According to PBEsol ΔSCF on HSE06 geometries, a Si atom (bonded to 2 O at 1.66 to 1.73 Å and 1 C at 1.99 Å; 2.7 Å from the defect's centre; 1.4 Å into the amorphous SiO2 from the interface) at interstitial C (charge -1; spin moment 1 μB; 0.9 Å into the 4H-SiC from the interface) in a stack of SiO2 on 4H-SiC(1-100) (remark: atoms' shifts narrowly missed their lab check; one small model of the interface; the mean of any spin-split line; includes a wider rearrangement of the stack; atoms move off their sites; the frozen core made Si's shifts 12% too large in test molecules; includes this model's interface dipole) has a Si 2p BE shift (reference: mean peak position inside defect-free 4H-SiC) of -1.17 eV.
According to HSE, N interstitial defect near the interface between SiO2 and the underlying Si3N4 (3.1 Å into the amorphous Si3N4 from interface 1, bonded to 1 N + 2 Si at charge +1, bonded to 3 Si at charge -3) (remark: one site in one model; this method missed its lab check; includes rebonding) has a mass-weighted atomic displacement on charge capture or emission, ΔQ (-1/-3) of 11.3 amu^½ Å.
At the r²SCAN+rVV10 level, one Zr atom on free-standing 1H-MoS2 single layer with one column of S (upper and lower) substituted by O (where it lands, in a periodic sheet of 81 atoms) shows an energy of the highest occupied state referenced to the atom-side vacuum level of -4.32 eV and a LUMO energy relative to the vacuum level on the atom's side of -3.97 eV.
According to optB88-vdW//rev-vdW-DF2, the reaction Co(CH2CHCH2)(CO)3* → Co(CH2CHCH)(CO)3* + H* on Si-terminated CoSi2(111) precovered with 5.4 CH3 per nm² (1.49 nm² cell) (remark: the same calculation in rev-vdW-DF2 missed its lab check on clean surfaces' barriers; the surface itself rearranges) has an activation energy from the adsorbed reactant of 1.49 eV.
According to r²SCAN on r²SCAN+rVV10 geometries, one Xe atom in amorphous TiSi2O6 network (at one cell's lowest site, centred 3.02 Å from the nearest atom of the undisturbed glass, closest contact Xe to O 3.22 Å) (remark: not checked against measurements; a learned potential made the glass) has an E_sol (vs. free gas, < 0 if bound) of 0.19 eV.
According to HSE06 on r²SCAN geometries, a Zn atom (bonded to 4 O; 3.96 Å from the defect) (the higher in coupling of 2 such) at an O vacancy holding one H (charge +1; as H on metal; the missing O was bonded to 3 Ga; nearest metals Ga at 1.9 Å, Ga at 2.4 Å, Ga at 2.8 Å, Zn at 2.9 Å and Zn at 3.4 Å) in amorphous ternary oxide containing gallium and zinc in a mole ratio of 1 to 1 (remark: such values missed their lab check; a learned potential made the glass; the sign means little, as η is near 1) has a nuclear quadrupole coupling constant C_Q of ⁶⁷Zn of -13.4 MHz.
According to rev-vdW-DF2//r²SCAN+rVV10, the reaction O-H* + Si2Cl6 → O-Si(SiCl3)Cl2* + HCl (first ligand exchange; SiCl3 = trichlorosilyl) on hydroxylated (0001) surface of hexagonal La2O3 with 10.0 OH groups per nm² (1.20 nm² cell) (remark: r2SCAN+rVV10 missed its lab check on barriers; a higher saddle may lie on the way; a lower path may exist; the path ends above the lowest product, and the step's own rise may be far lower; the products lie above the transition state; the saddle covers only part of the step; the saddle may be that of another motion) has an overall activation energy, largest rise from any state to a later one, with desorption included of 1.63 eV.
According to r²SCAN, w-AlN:Y with Y at 8.33% of cation sites, filling adjacent (0001) cation layers successively (stress-free, Al44Y4N48 cell, uniform polarization reversal through the layered hexagonal structure) (remark: not checked against measurements) has a polarization reversal barrier of 234.1 meV per formula unit and an energy of the switched state referenced to the as-built state, dopants staying on the same sites of 0.0 meV per formula unit.
According to rev-vdW-DF2, SiH3N(CH3)2* dissociation to SiH2N(CH3)2* + H* on the Ru/Si termination of CsCl-type RuSi(110), Si-precovered at 14.4 nm⁻² (0.97 nm² cell) (remark: this method missed its lab check on clean surfaces' barriers; the surface itself rearranges; it binds differently on the clean surface) has a TS energy shift, covered minus clean surface, gas-referenced of 2.13 eV.
According to HSE, an Au-for-Al substitution in sapphire (Al2O3) (charge -1, spin 1/2, about C1 symmetry, nucleus: O with 3 Al at 1.81 to 1.93 Å and 1 Au at 2.05 Å, 2.05 Å from the atom with the most spin) (remark: the sign means little, as η is near 1) has a ¹⁷O NQCC of -2.66 MHz and a quadrupolar asymmetry parameter ηQ of 0.96.
At the BEEF-vdW on rev-vdW-DF2 geometries level, an ordered monolayer of the phosphonic acid C18H39O3P (R-PO(OH)2 → RPO3H* + ½ H2, R = octadecyl) on clean NiAl(110) surface (3.46 molecules per nm², 2 per cell) (remark: not checked against measurements) shows a SAM formation energy per molecule vs the unfunctionalized surface and gas-phase precursor (negative if exothermic) of -2.97 eV and a bare-substrate work function of 4.90 eV.
According to LAK on r²SCAN+rVV10 geometries, 2H-phase WS2 (P63/mmc) with 2.08% C-for-S substitution (dopant concentration 7.7×10²⁰ cm⁻³) (bulk layered crystal, periodic array of neutral dopants, at the undoped r2SCAN+rVV10 lattice, no spin-orbit coupling) (remark: not checked against measurements) has a normalized valence-band group velocity (to the undoped band), corrected for dopant-superlattice folding, at the one-hole-per-dopant level of 0.72, a spectral weight retained by the unfolded valence band at the level one hole per dopant would reach of 76 %, a share of the band on C in the valence band at the level that one hole per dopant would reach of 2.5 % and an undoped valence-band weight on the to-be-substituted atom at EF for a hole density equal to the dopant density of 0.7 %.